DFT results

[LAK ΔSCF on r2SCAN geometries] amorphous InGaZnO4 with a low mass density of 4.75 g cm⁻³, In atom (with a share of the trapped electrons; neighbours O at 2.15, 2.22, 2.23 and 2.23 Å; nearest metal Ga at 2.71 Å; 5.23 Å from the defect) at an O vacancy holding one H (charge -1; as H on metal; the missing O was bonded to 2 Ga and 1 Zn; nearest metals Zn at 1.7 Å, Ga at 1.7 Å, Ga at 2.9 Å, Ga at 3.5 Å and In at 3.8 Å) (remark: not checked against measurements; a learned potential made the glass; metals trap two of the electrons, and in HSE06 such forms are almost never as stable as charge +1; without the cell's charged background, about 0.2 eV higher per unit of positive charge): In 3d chemical shift in binding energy, referenced to the average of all In sites in the defect-free film = -0.55 eV